Calculated properties

* Hf2IrAl8 [P4/mmm]: r2SCAN shear modulus 75 GPa, Young's modulus E 186 GPa
* Cu2HfIn [P63/mmc]: r2SCAN signed spin polarisation of the current (majority +, minority −) 0.00 %, lowest intraband plasma frequency over all polarization directions 3.59 eV, intraband plasma frequency maximised over crystal directions 4.19 eV, ρ0λ 19.2 10⁻¹⁶ Ω m², resistivity × electron MFP, best axis 14.8 10⁻¹⁶ Ω m², resistivity scaling figure of merit ρ0 × λ (worst axis) 22.6 10⁻¹⁶ Ω m²
* BT2 (110) [Pnma]: r2SCAN γ_surf 0.83 J m-2
* Ba4Ag3In intermetallic [Pm]: r2SCAN shear modulus 10 GPa, Young's modulus E 27 GPa